1. AlMe2Cl adsorbed on chlorinated α-Al2O3(0001), with 5.1 terminal Cl and 5.1 bridging OH per nm², adsorbed without dissociation, 0.73/nm²: rev-vdW-DF2//r2SCAN+rVV10 (remark: not checked against measurements; counts from the monomer, though the vapour can be largely dimers) E_ads (negative for stable adsorption) -0.70 eV
2. fluorine incorporated in place of oxygen in an amorphous oxide of In, Ga and Zn in the atomic ratio 1:4:1, O site originally coordinated by Ga (1.82 Å), Zn (1.96 Å) and In (2.08 Å): HISS (remark: a learned potential made the glass; not checked against measurements; one site in one model) O vacancy filling energy relative to ½F2 (q = 0 empty, q = +1 filled, EF at the CBM, negative if exothermic) -3.70 eV, O vacancy filling energy relative to ½F2 (q = +2 empty, q = +1 filled, EF at the CBM, negative if exothermic) -6.14 eV
3. Ru(0001) with 1 ML of H in fcc sites, surface Ru atom (bonded to 9 Ru, and to F of the adsorbate; level with the adsorbate-free surface's top heavy atom) beside reacted ClF3 (split into ClF2 (on Ru) and F (on Ru)), adsorbate coverage of 0.99 per nm²: r2SCAN+rVV10 (remark: other products may be lower) min. Ru-Ru bond distance 2.56 angstrom, maximum Ru–Ru bond length 2.72 angstrom, substrate–adsorbate bond distance d(Ru–F) 2.01 angstrom
4. extra La atom in FSG dielectric (SiOF) (7% F), charge state +2, ground-state site in each structural model, averaged over models: r²SCAN (remark: this method missed its lab check; the glass is a bond-switching model) shortest interatomic distance from La 2.41 angstrom
5. diamond-cubic germanium, substitutional iron (Fe_{Ge}), total magnetic moment 2 μB for q = 0 and 3 μB for q = -1, metastable configuration at q = -1: HSE (remark: the spin is unsure; may be a broken-symmetry spin state; depends on the cell's size; such barriers missed their lab check, and real ones can be far lower) hole capture barrier from Marcus theory (initial charge state -1) 0.09 eV
6. bare Ru(0001) versus amorphous SiO2 with 4.1 OH per nm², initial uptake of (2,4-dimethylpentadienyl)(ethylcyclopentadienyl)ruthenium after the inhibitor butanal (100 Pa; a full layer wherever it stays), precursor at 10 Pa: transition-state theory on r2SCAN+rVV10 (no better than guessing on published processes) (remark: this method missed its lab check on sticking probabilities; first steps on ideal surfaces, not a film's selectivity; one patch of a glass that a learned potential made; the slab has a lower form; this approach missed its lab check on selectivity; uptake on Ru(0001) may be too high; uptake on SiO2 is rough) log10 uptake rate on Ru(0001) minus log10 uptake rate on SiO2 at 250 °C -2.7, log10 uptake rate on Ru(0001) minus log10 uptake rate on SiO2 at 350 °C -3.2
7. substitutional defect Hf_S in an unsupported 2H-MoS2 sheet one monolayer thick: r2SCAN+rVV10 q at EF = E_VBM + Eg/2 0.00 e
8. gaseous AgCl(N2): PBE0-D3(BJ) dipole moment μ 6.24 D, ε_HOMO -7.53 eV, calculated H-L gap 5.13 eV, zero-point energy (ZPE) 21.7 kJ mol⁻¹, S°_298 310 J/(mol K), ω of the strongest IR band (harmonic) 2463 cm-1
9. methyl-terminated amorphous SiO2 with residual OH (2.8 Si-CH3 and 1.4 OH per nm²), a model of SiOCH, reaction [C2H3O2]* + Ru(EtCp)(dmpd) → dmpd* + [C2H3O2]Ru(EtCp) (Ru(EtCp)(dmpd) = (2,4-dimethylpentadienyl)(ethylcyclopentadienyl)ruthenium) at a full inhibitor layer of acetic acid (bound by AcOH + OH* → C2H3O2* + H2O; 0.7 per nm²), 1.45 nm² supercell: optB88-vdW//r2SCAN+rVV10 (remark: not checked against measurements; a higher saddle may lie on the way; from a constrained structure, not a true saddle; one patch of a glass that a learned potential made; the slab may have a lower form) apparent barrier (transition state vs. separated reactants) 3.03 eV, surface reaction barrier starting from the adsorbed state 3.94 eV
10. gaseous SnH2Br2⁻, doublet, anion of: dibromodihydridotin: ωB97X-D3(BJ) ZPE 0.379 eV, harmonic frequency of the softest vibrational mode 58 cm-1, maximum harmonic wavenumber ν̃_max 1850 cm-1
11. interstitial H in amorphous In-Ga-Zn oxide (In:Ga:Zn = 4:1:1), 174-atom sample no. 5: r2SCAN + transition-state theory (remark: a learned potential made the glass; not checked against measurements) kinetic isotope effect for diffusion, DH/DD, at 100 °C 2.9, kinetic isotope effect for diffusion, DH/DD, at 200 °C 2.0, kinetic isotope effect for diffusion, DH/DD, at 300 °C 1.7, kinetic isotope effect for diffusion, DH/DD, at 400 °C 1.6
12. Si2Cl6/rutile SnO2(110), hydroxylated (terminal OH: 4.7 nm⁻², bridging OH: 4.7 nm⁻²), adsorbed without dissociation, 0.78/nm²: r2SCAN+rVV10 (remark: at best metastable, as a reacted form is lower in r2SCAN+rVV10) E_def(surface) 0.04 eV, energy cost of distorting the adsorbate from its free geometry to its adsorbed geometry 0.10 eV, interaction energy between the distorted adsorbate and distorted surface -0.77 eV, non-local van der Waals contribution to the adsorption energy -0.49 eV